First-principles data

| formula | symmetry | case | theory | remark | result |
|---|---|---|---|---|---|
| clean GaN(000-1)-2×2 with Ga adatoms | - | reaction B(C2H5)3(g) → B(C2H5)2* + C2H5* (dissociative adsorption; B(C2H5)2 goes to the N rest atom and C2H5 to the Ga adatom) at an adatom and the nearest rest atom (bare Ga and bare N), 1.05 nm² cell | RPBE//r²SCAN+rVV10 | not checked against measurements | adsorption energy before reaction (negative if bound) 0.68 eV; reaction energy ΔE, separated reactants → product -1.48 eV |
| SiHMe3 adsorbed on amorphous HfO2 with 6.7 F per nm² | - | intact molecule, surface coverage 0.84 nm^-2 | ωB97M-V//r²SCAN+rVV10 | not checked against measurements; one small patch, and a learned potential made the glass; the surface is metastable, as it has a lower form | energy of adsorption, negative when adsorption is favorable -0.91 eV |
| amorphous SiO<sub>2</sub> with 4.1 OH/nm² | - | band of the rock of CH3 bonded to Si (mixed with the antisymmetric Si-C stretch of CH3 bonded to Si; the 3rd highest in wavenumber of 3 such; one mode per cell) at the reacting site after the step O-H* + SiMe3(NC4H8) → O-SiMe2(NC4H8)* + CH4, in-plane cell area of 1.5 nm² | rev-vdW-DF2 | not checked against measurements; one small patch, and a learned potential made the glass; the product may have lower forms | IR intensity per cell from the dynamic dipole normal to the surface 2.0 km/mol |
| WOCl4 adsorbed on bare CoSi2(111), ending in a Si-Co-Si trilayer | - | coverage 0.91 per nm², intact | r²SCAN+rVV10 | partly dissociated, with a bond stretched by over 18%; at best metastable, as a reacted form is lower in r2SCAN+rVV10 | largest change in W-O bond length on adsorption 0.149 Å |
| a-InGaZnO (In:Ga:Zn = 5:1:6) | - | O atom (bonded to 1 In, 1 Ga and 1 Zn; 3.16 Å from the defect) at interstitial H (charge +1; as a hydroxyl; nearest metals Zn at 2.4 Å, Ga at 2.6 Å, Zn at 2.6 Å, Zn at 2.7 Å and In at 2.8 Å) | r²SCAN | such values missed their lab check; a learned potential made the glass | C_Q(¹⁷O) 3.37 MHz; asymmetry parameter η of the electric field gradient tensor 0.48 |
| CH<sub>3</sub>O adspecies on the Al termination of Ni<sub>2</sub>Al<sub>3</sub>(10-11) | - | - | RPBE//rev-vdW-DF2 | the same calculation in rev-vdW-DF2 missed its lab check | E<sub>f</sub> [CH<sub>4</sub>(g)/H<sub>2</sub>O(g)/H<sub>2</sub>(g) reference] -0.22 eV |
| 4-atom Bi cluster on clean beta-phase Mo<sub>2</sub>N(001) | - | no chemical reaction with the support | PBEsol | the same calculation in r2SCAN+rVV10 missed its lab check; the heaped form may be barely stable, or a saddle | E<sub>upright</sub>/heaped − E<sub>flat</sub> 3.23 eV |
| a-In-Ga-O (cation ratio In:Ga = 1:2) | - | In atom (bonded to 5 O; to 6 O without the defect; 2.49 Å from the defect) at an O vacancy (charge +2; the missing O was bonded to 2 In and 1 Ga; nearest metals In at 2.1 Å, Ga at 2.2 Å, In at 2.5 Å, In at 2.9 Å and In at 3.1 Å) | HSE06 on r²SCAN geometries | such values missed their lab check, which had only other elements; a learned potential made the glass; includes a lasting rearrangement of the glass | ¹¹⁵In NMR quadrupolar coupling parameter C_Q 338 MHz |
| a-In-Ga-O (cation ratio In:Ga = 3:1) | - | Ga atom (bonded to 5 O; to 6 O without the defect; 2.27 Å from the defect) at an O vacancy (charge +2; the missing O was bonded to 2 In and 1 Ga; nearest metals In at 2.3 Å, Ga at 2.3 Å, In at 2.4 Å, Ga at 3.2 Å and In at 3.4 Å) | HSE06 on r²SCAN geometries | such values missed their lab check; a learned potential made the glass; includes a lasting rearrangement of the glass | C_Q(⁷¹Ga) -24.0 MHz |
| amorphous Ga-Zn oxide (Ga:Zn = 1:2) | - | Zn atom (bonded to 4 O; 3.72 Å from the defect) at an O vacancy (charge +2; the missing O was bonded to 4 Zn; nearest metals Zn at 2.2 Å, Zn at 2.6 Å, Zn at 2.8 Å, Ga at 3.1 Å and Zn at 3.3 Å) | r²SCAN | not checked against measurements; a learned potential made the glass; includes a lasting rearrangement of the glass; without the cell's charged background, about 0.2 eV higher per unit of positive charge; with the core hole its sign may differ | initial-state Zn 1s binding energy relative to the average for zinc in the defect-free film -0.06 eV; initial-state Zn 1s core-level binding energy shift relative to the same atom in the defect-free structure 0.01 eV |
| a-InGaZnO (In:Ga:Zn = 1:4:1) | - | Ga atom (bonded to 4 O and 1 H; to 4 O without the defect; 2.16 Å from the defect) at interstitial H (charge -1; as H on metal; nearest metals Ga at 1.8 Å, In at 1.9 Å, Ga at 2.2 Å, Ga at 3.2 Å and Ga at 3.3 Å) | LAK on r²SCAN geometries | such values missed their lab check; a learned potential made the glass; usually not the lowest form at this charge; includes a lasting rearrangement of the glass | C_Q(⁷¹Ga) -11.0 MHz |
| a-InGaZnO (In:Ga:Zn = 1:3:2) | - | O atom (neighbours Zn at 1.99 Å (which has 4 O), Zn at 2.03 Å (4 O), In at 2.11 Å (5 O), In at 2.12 Å (5 O); 2.42 Å from the defect) at interstitial H (charge -1; as H on metal; nearest metals Zn at 1.8 Å, In at 2.0 Å, Zn at 2.6 Å, Ga at 2.8 Å and Ga at 2.9 Å) | r²SCAN | such values missed their lab check; a learned potential made the glass; usually not the lowest form at this charge | C_Q(¹⁷O) -1.47 MHz; asymmetry parameter η of the electric field gradient tensor 0.78 |
| Si(100)-(2×1) with coadsorbed OH and H (one pair per dimer, all OH along one edge of the dimer row) | - | band of the Si-O stretch of OH bonded to Si (2 modes per cell) at the reacting site before the step O-H* + MoO2Cl2 → O-MoO2Cl* + HCl, in-plane cell area of 1.2 nm² | r²SCAN+rVV10 | - | ω<sub>harm</sub> (intensity-weighted mean) 818 cm-1; harmonic vibrational frequency upon H-to-D isotopic substitution 827 cm-1 |
| clean MgO(100) surface | - | Ti atom (in Cl3Ti; bonded to 3 Cl, and to 2 O of the surface) of the adsorbed product of the step TiCl4 → TiCl3* + Cl*, coverage 0.71 × 10¹⁴ cm⁻² | r²SCAN on r²SCAN+rVV10 geometries | the product may have lower forms | Ti Bader charge (ground state) 2.06 e |
| cubic AlAs<sub>8</sub>Ga<sub>7</sub> | F-43m | W on the Al site (W<sub>Al</sub>), ordered alloy, at the chemical-potential limit that minimizes the defect formation energy, μ_W = 0 eV and μ_Al = -1.09 eV referenced to the elements | r²SCAN with HSE06 band edges | not converged with the cell's size; not checked against measurements | formation energy at the VBM for charge state +2 2.12 eV |
| interstitial H near the interface of amorphous HfO2 on amorphous Al2O3 | - | 1.9 Å into the amorphous Al2O3 from interface 1, bonded to 1 O at charge +1, bonded to 2 Al at charge -1 | TASK | one site in one model; the H stays a proton, with its electrons on the stack's own atoms; not converged with the cell's size; the same calculation in HSE06 missed its lab check | effective correlation energy U_eff at charge state 0 -3.93 eV |
| adsorbate-free Co(0001) | - | N atom (bonded to 2 C and Si; one of 3 alike) of intact adsorbed SiH(NMe2)3, coverage 1.19 × 10¹⁴ cm⁻² | RPBE ΔSCF on r²SCAN+rVV10 geometries | not checked against measurements; at best metastable, as a reacted form is lower; the hole is probably overscreened in this small cell | E<sub>B</sub>(N 1s) + Φ(adsorbate-free surface) − E<sub>B</sub>(N 1s, N bonded to 2 C and Si in gas-phase SiH(NMe2)3) 0.00 eV |
| monoclinic GaInO<sub>4</sub>Zn | P2/m | complex of N on the O site and a Zn monovacancy (N<sub>O</sub>–V<sub>Zn</sub>), cations ordered, O site, first shell of 2 Ga + 2 Zn with mean distance 1.99 Å, m<sub>tot</sub> = 1 μB at q = +2 and 2 μB at q = +1, metastable (not lowest-energy) state at q = +2 | r²SCAN + one-dimensional multiphonon theory with HSE06 coupling | the same atoms are lower as another defect; such values missed their lab check badly, and real capture can be far faster | σ<sub>p</sub>(T = 300 K) for direct multiphonon capture of a hole at a defect of charge +1 9.6e-21 cm² |
| atomic C adsorbed on Al/Cu-terminated η2-CuAl(001) (axes b < c < a) | - | - | rev-vdW-DF2 | - | shortest C-Al distance (adsorbate C, surface Al) 2.04 Å; shortest C-Cu distance (adsorbate C, surface Cu) 2.12 Å |
| As-vacancy defect near the interface between Al<sub>2</sub>O<sub>3</sub> and In<sub>0.5</sub>Ga<sub>0.5</sub>As(110) | - | 0.6 Å into the In0.5Ga0.5As from interface 1, the upper (110) face of In0.5Ga0.5As against Al2O3, at a site bonded to 1 Al + 2 Ga + 1 In | HSE06 | one site in one model | net spin magnetic moment in charge state +1 0.00 μ_B; minimum cross-vacancy Ga-In distance, q = +1 2.86 Å |
| 4H-SiC | P63mc | C on Si's site next to a vacancy of Si, 4H polytype, charge -2, Cs symmetry, local vibrational mode: the highest of 4 found about its light atoms, mostly of atoms other than the defect's C, in a phonon gap | r²SCAN | its lab check passed, but had no case like this; the ground state's spin is unsure; further local modes may be missing | change in harmonic wavenumber when the defect's carbon-12 atom is replaced by carbon-13 -0.8 cm-1 |
| zinc-blende AsGa | - | Ta on the Ga site (Ta<sub>Ga</sub>), minimum-energy configuration at every charge state | DD-r²SCAN | - | principal value of the isotropic elastic dipole tensor, P, for q = 0 (positive = expansive) 3.8 eV |
| Ni(111) (FM state) with Hf on one Ni site 4.0 Å deep | - | - | rev-vdW-DF2 | this method missed its lab check on pure metals | energy to replace one nickel atom with hafnium, using solid hafnium and ferromagnetic solid nickel as reservoirs -1.21 eV |
| bimolecular gas-phase addition step HBr + RuOF<sub>4</sub> → Ru(OH)BrF<sub>4</sub> | - | - | ωB97X-D3(BJ) | spin-contaminated | d(H–Br) of the broken bond in the product 2.78 Å; Mayer bond index for the cleaved H-Br bond in the product 0.00; r_Ru–Br (new bond, product geometry) 2.52 Å; Mayer bond order (MBO) of the newly formed Ru–Br bond in the product 0.70; r_H–O (new bond, product geometry) 0.97 Å; Mayer bond order (MBO) of the newly formed H–O bond in the product 0.93 |
| O vacancy decorated with NH near the interface of amorphous ZrO<sub>2</sub> on amorphous Al<sub>2</sub>O<sub>3</sub> | - | at a depth of 0.1 Å in amorphous Al<sub>2</sub>O<sub>3</sub> from interface 1 | TASK | one site in one model; a metastable level in HSE06; the same calculation in HSE06 missed its lab check | ε(+2/+1) − E<sub>VBM</sub>, a-ZrO<sub>2</sub> 1.66 eV |
| Hf(NMe2)4 adsorbed on a free monolayer of MoSe2 | - | intact molecule, surface coverage 0.66 nm^-2 | ωB97M-V//r²SCAN+rVV10 | not checked against measurements | energy of adsorption, negative when adsorption is favorable -0.86 eV |
| aqueous cleavage of the Si-O bond of Si(OH)F2-OH by HF2⁻ with NH4⁺ | - | 1 M pre-complexed etchant, +3 explicit H2O, associative route | B3LYP-D4/C-PCM | this method missed its lab check | ΔG at 25 °C from the lower to the upper of the two points defining the ωB97M-V barrier 33.3 kJ mol⁻¹ |
| a-In-Ga-O (cation ratio In:Ga = 1:1) | - | O atom (bonded to 2 In and 1 Ga; 3.00 Å from the defect) at an O vacancy holding one H (charge -1; as H on metal; the missing O was bonded to 2 In and 1 Ga; nearest metals Ga at 1.9 Å, In at 2.3 Å, In at 2.5 Å, In at 3.6 Å and Ga at 3.7 Å) | HSE06 on r²SCAN geometries | such values missed their lab check; a learned potential made the glass; it may ionize in a larger cell; metals trap two of the electrons, and in HSE06 such forms are almost never as stable as charge +1 | C_Q(¹⁷O) 3.97 MHz |
| WC | P-6m2 | cleavage on the (01-12) plane, WC-type structure, with a stepped cut in a cell of 5.79 × 5.82 Å | RPBE on rescaled r²SCAN geometries | not checked against measurements; may be of another magnetic state | relaxed W<sub>sep</sub> (two-surface total, lowest-energy r2SCAN geometry found) 7.02 J/m^2 |
| α-PbO2-type TiO2 with 4 Sb for Ti and 1 Ti vacancy in 16 formula units | - | most favorable arrangement found, C2 symmetry, no external stress | r²SCAN+rVV10 | not checked against measurements; the α-PbO2-type cell's phonons weren't tested | smallest unit-cell parameter 4.580 Å; second-longest lattice constant 4.953 Å; largest lattice constant 5.564 Å; formula unit volume V<sub>fu</sub> 31.55 Å^3; maximum atomic offset with respect to the ideal structure 0.19 Å |
| H-terminated diamond(111), with one H on each top C atom | - | ordered monolayer of the alkene C10H20 (C-H* + R-CH=CH2 → C-CH2CH2R*, R = octyl), 5.21 molecules/nm², 2 per cell | BEEF-vdW on rev-vdW-DF2 geometries | this kind of calculation missed its lab check; such changes were mostly too negative | Φ<sub>coated</sub> − Φ<sub>uncoated</sub> (step in E<sub>vac</sub> at zero band bending) -0.40 eV |
| niobium at the coincidence-lattice interface of copper (111) with the nitrogen-terminated (0001) face of WC-type TaN | - | one impurity atom per 0.66 nm², near-coincidence match of 4:3 surface cells, in-plane rotation 30°, misfit accommodated by straining TaN -0.6% and -0.6% | r²SCAN | not checked against measurements; an idealized interface, with no sites tried inside the TaN; may depend strongly on the coverage; the two sides sheared, so it depends on the coverage | lowest segregation energy, referenced to a substitutional site in bulk Cu (negative values favour segregation) -2.95 eV |